Computed values

r2SCAN run on wurtzite GaN (space group P6_3mc, hexagonal), P_N-Be_i complex, charge +2, Cs symmetry, local vibrational mode: the 5th highest of 6, in a phonon gap (remark: its lab check passed, but had no case like this) finished: wave number within the harmonic approximation = 452 1/cm
r2SCAN run on non-crystalline InGaZnO4, Ga atom (bonded to 4 O; 3.41 Å from the defect) at an O vacancy with one H 2.4 Å away (charge -1; as H on metal; the missing O was bonded to 3 In and 1 Ga; the metals nearest to the vacant site are Ga at 1.4 Å, In at 1.9 Å, In at 2.1 Å, In at 2.5 Å and Ga at 3.4 Å) (remark: not checked against measurements; a learned potential made the glass; it may ionize in a larger cell; metals trap two of the electrons, and in HSE06 such forms are almost never as stable as charge +1; without the cell's charged background, about 0.2 eV higher per unit of positive charge; with the core hole its sign may differ) finished: initial-state Ga 1s binding energy relative to the average for gallium in the defect-free film = -0.24 eV, Ga 1s binding energy shift in the initial-state approximation, relative to the same atom without the defect = -0.32 eV
r2SCAN on HSE06 geometries run on alpha-Al2O3 (space group R-3c), Pt on Al's site, charge +2, spin 1/2, about C1 symmetry, nucleus: O with 3 Al at 1.87 to 2.02 Å and 1 Pt at 1.96 Å, 1.96 Å from the atom with the most spin, mean of 2 alike finished: ¹⁷O CQ = -6.77 MHz, site spin magnetisation (Voronoi-cell integration) = 0.048 electrons
r2SCAN on r2SCAN+rVV10 geometries run on uncovered (0001) face of cobalt, C atom (in C2H5; bonded to 3 H and C, and to Co of the surface) of the adsorbed product of the step ZnEt2 → ZnEt* + Et*, θ = 1.19 nm⁻² (remark: the product may have lower forms) finished: ground-state partial charge on C from Bader analysis = -0.02 e, Bader atomic charge q(C) in the core-hole final state, hole charge counted = -1.10 e, number of electrons gained by the adsorbate on core-hole formation from Bader analysis, which overestimates the charge transfer = 0.57
r2SCAN ΔSCF on r2SCAN+rVV10 geometries run on uncovered (111) face of gold, Mo atom (in ClMoO2; bonded to 2 O and Cl, and to 3 Au of the surface) of the adsorbed product of the step MoO2Cl2 → MoO2Cl* + Cl*, θ = 0.86 nm⁻² (remark: not checked against measurements; the real surface's full reconstruction is left out; the product may have lower forms; less sure for a transition metal in a compound) finished: work-function-corrected Mo 3d5/2 BE shift (adsorbate-free surface Φ added) relative to Mo coordinated by 2 O and 2 Cl in gas-phase MoO2Cl2 = -4.48 eV, Mo 3d5/2 core-level shift excluding final-state screening (vs. Mo coordinated to 2 O and 2 Cl in MoO2Cl2 gas, adsorbate-free substrate work function added) = -0.85 eV, final-state (screening) part of the Mo 3d5/2 shift (relative to Mo bonded to 2 O and 2 Cl in gaseous MoO2Cl2, after adding the adsorbate-free surface's work function) = -3.63 eV
HSE06 run on 4H-SiC, Mg_Si-V_Si complex, Si(k) and Si(k) sites, total magnetization 1 μ_B (q = +1) and 0 μ_B (q = 0) (remark: the spin is unsure; may be a broken-symmetry spin state; the same atoms are lower as another defect; such energies were too low in their lab check) finished: vertical emission energy for radiative electron capture at charge state +1 = 2.40 eV, vertical excitation energy from the defect level to the CBM, initial charge state 0 = 3.14 eV, vertical valence-band-to-defect transition energy, initial charge +1 = 0.74 eV
PBEsol ΔSCF on r2SCAN geometries run on zinc-blende ZnS (space group F-43m), Cl on S's site next to a vacancy of Zn, charge -1, atom: S with 3 Zn at 2.26 to 2.27 Å, 2.2 Å from the defect (remark: such values missed their lab check, which had only other elements) finished: S 2p core-level binding energy shift from the defect-free crystal = -1.16 eV
rev-vdW-DF2 run on β-Si3N4(0001) with 6.0 OH/nm² and 6.0 NH/nm², band of the bend of NH bonded to two Si (mixed with the antisymmetric Si-N stretch of NH bonded to two Si; 2 modes per cell) at the reacting site after the step O-H* + HfCl4 → O-HfCl3* + HCl, 1.5 nm² surface cell (remark: not checked against measurements; the product may have lower forms) finished: per-cell infrared absorption intensity for light polarized normal to the surface = 22 km/mol
collision-limit rate theory on r2SCAN-D4//ωB97X-D3(BJ) run on vapor-phase conversion of YCl3 to Y(N(CH3)2)Cl2 by ligand exchange with SiH3N(CH3)2 (byproduct SiH3Cl) (remark: not checked against measurements; no saddle was found, and the real rate may be far lower; the pair may be trapped as a complex) finished: upper limit to log₁₀ k at 100 °C (high-pressure limit, k in cm³ molecule⁻¹ s⁻¹) = -18.7, upper limit to log₁₀ k at 200 °C (high-pressure limit, k in cm³ molecule⁻¹ s⁻¹) = -16.9, upper limit to log₁₀ k at 300 °C (high-pressure limit, k in cm³ molecule⁻¹ s⁻¹) = -15.6, upper limit to log₁₀ k at 400 °C (high-pressure limit, k in cm³ molecule⁻¹ s⁻¹) = -14.8
one-shot HSE06 on r2SCAN+rVV10 orbitals and geometries run on a free-standing (100) film of 6 cation layers cut from polar orthorhombic (Pca21) Hf0.5Zr0.5O2, polar axis c, Hf and Zr in alternate planes, with 1 × (O replaced by NH) on each face per 26 Å² cell (remark: not checked against measurements; the bare film is only metastable) finished: E_sub per O replaced by NH (referenced to the clean slab, NH3 consumed, H2O formed, negative if favored) = 1.022 eV
binary-encounter-Bethe (BEB) theory on G0W0 levels//ωB97X-D3(BJ) run on gaseous SbH2(iPr), name: dihydrido(isopropyl)antimony (remark: not checked against measurements) finished: total electron ionization cross section at 70 eV = 14.8 Å², total electron ionization cross section at 100 eV = 13.9 Å², total electron ionization cross section at 200 eV = 10.5 Å², total electron ionization cross section at 500 eV = 5.94 Å², total electron ionization cross section at 1000 eV = 3.55 Å²
rev-vdW-DF2 run on atomic N adsorbed on Al-terminated D023-ZrAl3(110) finished: shortest adsorbate-to-substrate N–Al bond distance = 1.79 Å, shortest adsorbate-to-substrate N–Zr bond distance = 2.42 Å
ωB97M-V//ωB97X-D3(BJ) run on gas-phase dissociation B(NH2)(NHtBu)2 → B(NHtBu)2 + NH2 (remark: not checked against measurements) finished: D_0 = 5.27 eV
HISS run on V_N–F complex near the Al2O3/Al0.25Ga0.75N(0001) interface, depth 4.0 Å in the Al0.25Ga0.75N, Ga-polar (0001) face against Al2O3, interface 1 (remark: one site in one model; not checked against measurements) finished: energy change upon passivation, with atoms supplied by or released as F2 molecules and the Fermi energy at the center of the Al0.25Ga0.75N bandgap (negative when exothermic) = -5.23 eV, passivation energy E_pass (HF in, 1/2 H2 out, negative = exothermic) at midgap Fermi level of Al0.25Ga0.75N = -2.19 eV
r2SCAN run on one additional B atom incorporated in an amorphous TiN matrix, averaged over supercells, no ZPE correction (remark: not checked against measurements; the glass itself settled at a site, which makes this unsure; a most stable site has a host atom moved to another place, and a lower one may have been missed; an unconverged hop may be higher; for H in metallic glasses such barriers are mostly above the measured ones; a learned potential made the glass) finished: diffusion activation energy = 2.63 eV
r2SCAN ΔSCF on r2SCAN+rVV10 geometries run on hydroxylated monoclinic HfO2(-111), with 2.3 terminal OH, 2.3 bridging OH and 2.3 H2O per nm², surface Hf atom (bonded to 8 O; 2.2 Å below the adsorbate-free surface's top heavy atom) beside reacted XeF2 (split into Xe (with no bond to the surface) and 2 × F (on Hf)), coverage 0.76 per nm² (remark: its lab check passed, but had no case like this; its calibration, in a metal, may not carry over; other products may be lower; less sure for a transition metal in a compound) finished: binding energy Eb of the hafnium 4f7/2 level with respect to the vacuum level of the surface without adsorbates (calibrated to one measured line) = 20.96 eV